Crystal; Space group; Theory; Result
UBa3Tl2O9; P-3m1, No. 164; r2SCAN meta-GGA; electron mass (along c) 40 m_e
Np2UK2Se6; C2/m, No. 12; r²SCAN+rVV10; "electron mass (along a) 0.69 m_e; electron mass (along b) 1.8 m_e"
Cs2TeSe4; C2/m, No. 12; r²SCAN+rVV10; "electron mass (at 18° from the normal to the bc plane) 0.30 m_e; electron mass (at 18° from c) 0.65 m_e; electron mass (along b) 1.7 m_e"
RbOH·3H2O; P21/c, No. 14; r²SCAN+rVV10; "electron mass (at 19° from [101]) 0.49 m_e; electron mass (across that direction) 0.50 m_e"